Task: estimate the r2SCAN meta-GGA result for Ba₂SrMg₂As₄ (C2/m, monoclinic).
Answer: mean distance from Ba to its 6 nearest neighbours 3.428 Å and mean distance from Sr to its 6 nearest neighbours 3.238 Å

Task: estimate the HSE06 hybrid DFT result for LiBa₂Sr₂B₃N₆ (Fmmm, orthorhombic).
Answer: mean distance from Ba to its 6 nearest neighbours 2.840 Å